Calculated properties

Compound  Case  Theory  Remark  I_IR per cell (E ⊥ surface) [km/mol]
hydroxylated α-cristobalite SiO₂(101) (single silanols, 4.9 OH/nm²)  band of the Si-O stretch of OH bonded to Si (mixed with the motion of the slab's own bonds; the higher in wavenumber of 2 such; 2 modes per cell) at the reacting site after the step O-Hf(C5H5)(OH)2* + H2O → O-Hf(OH)3* + CpH (earlier: HfCp(NMe2)3 binds at O-H and loses NMe2 as HNMe2, then H2O replaces the grafted group's NMe2 with OH, releasing HNMe2 (twice)), 1.6 nm² cell  rev-vdW-DF2  not checked against measurements; the product may have lower forms  81